Computed values

With DFT-r2SCAN, we obtain for an O atom (bonded to 1 In, 1 Ga and 1 Zn; 2.95 Å from the defect) at an O vacancy holding two H (charge 0; as two H on metals; the missing O was bonded to 2 Ga and 1 Zn; nearest metals Ga at 1.9 Å, Zn at 2.1 Å, Ga at 2.2 Å, In at 3.4 Å and Ga at 3.7 Å) in a-InGaZnO4 at a low density of 5.24 g/cm³ (remark: not checked against measurements; a learned potential made the glass; with the core hole its sign may differ) an O 1s XPS binding energy shift (initial-state approximation) referenced to the mean of all O sites in the defect-free film of 0.47 eV and a ΔE_B(O 1s, initial state) with respect to the same site in the defect-free cell of 0.22 eV.